Calculated properties

InGa$_{2}$Al$_{3}$Te$_{6}$, neutral Ga-site vacancy (V$_{\mathrm{Ga}}$) in a sheet, 36-atom simulation cell; PBE; M$_{tot}$ per cell 0.993 Bohr magnetons; maximum atom-resolved spin moment 0.085 Bohr magnetons
HfSiC$_{2}$ (space group R3m, #160), neutral Hf-site vacancy (V$_{\mathrm{Hf}}$), 28-atom simulation cell; r²SCAN; M$_{tot}$ per cell 2 Bohr magnetons; maximum atom-resolved spin moment 0.402 Bohr magnetons
Mg$_{2}$CdZnS$_{4}$ (space group Pm, #6), Sb incorporated on the S sublattice (Sb$_{\mathrm{S}}$) (next to 3 Mg and 1 Zn), 1/16 substitution; PW91 (remark: doubtful); M$_{tot}$ per cell 0.333 Bohr magnetons; maximum atom-resolved spin moment 0.185 Bohr magnetons
ordered Ga$_{0.8}$Al$_{0.2}$Sb (space group Cm, #8), neutral Sb-site vacancy (V$_{\mathrm{Sb}}$) (site 3 of 5), 30-atom simulation cell; r²SCAN (remark: doubtful); M$_{tot}$ per cell 0.333 Bohr magnetons; maximum atom-resolved spin moment 0.036 Bohr magnetons
Ga$_{6}$Al$_{2}$TeSe$_{7}$ (space group P3m1, #156), Si incorporated on the Al sublattice (Si$_{\mathrm{Al}}$) (site 2 of 2), Si doping level: 16.7%; r2SCAN+D3(BJ) (remark: doubtful: the moment doesn't fit the electron count, so bands are partly filled on this k-mesh); M$_{tot}$ per cell 0.533 Bohr magnetons; maximum atom-resolved spin moment 0.087 Bohr magnetons
PbCl$_{2}$ (space group Fm-3m, #225), neutral Cl-site vacancy (V$_{\mathrm{Cl}}$), 24-atom simulation cell; r²SCAN; M$_{tot}$ per cell 0.999 Bohr magnetons; maximum atom-resolved spin moment 0.054 Bohr magnetons
beta-Ge$_{3}$N$_{4}$ (space group P6$_{3}$/m, #176), Bi incorporated on the Ge sublattice (Bi$_{\mathrm{Ge}}$), 1/12 substitution; LDA (remark: doubtful); M$_{tot}$ per cell 0.478 Bohr magnetons; maximum atom-resolved spin moment 0.068 Bohr magnetons
zinc-blende InSb (space group F-43m, #216), neutral Sb antisite on the In site (Sb$_{\mathrm{In}}$), 32-atom simulation cell; PBE (remark: doubtful: the moment doesn't fit the electron count, so bands are partly filled on this k-mesh); M$_{tot}$ per cell 0.748 Bohr magnetons; maximum atom-resolved spin moment 0.057 Bohr magnetons
Mg$_{4}$SnSiO$_{8}$ (space group F-43m, #216), neutral Si antisite on the Mg site (Si$_{\mathrm{Mg}}$), 28-atom simulation cell; PBE (remark: doubtful: the cell isn't fully relaxed); M$_{tot}$ per cell 0.873 Bohr magnetons; maximum atom-resolved spin moment 0.209 Bohr magnetons
VF$_{3}$ (space group R-3c, #167), Hf incorporated on the vanadium sublattice (Hf$_{\mathrm{V}}$), Hf doping level: 12.5%; BLYP; M$_{tot}$ per cell 15 Bohr magnetons; maximum atom-resolved spin moment 2.052 Bohr magnetons
InGa$_{3}$Al$_{2}$N$_{6}$ (space group P-4m2, #115), Pb incorporated on the In sublattice (Pb$_{\mathrm{In}}$), 1/4 substitution; PW91 (remark: doubtful); M$_{tot}$ per cell 0.103 Bohr magnetons; maximum atom-resolved spin moment 0.011 Bohr magnetons
orthorhombic La$_{2}$Ti$_{2}$O$_{7}$ (space group Cmc2$_{1}$, #36), vanadium incorporated on the Ti sublattice (site 2 of 2), 1/8 substitution; r2SCAN+D3(BJ)-ATM; M$_{tot}$ per cell 1 Bohr magnetons; maximum atom-resolved spin moment 0.682 Bohr magnetons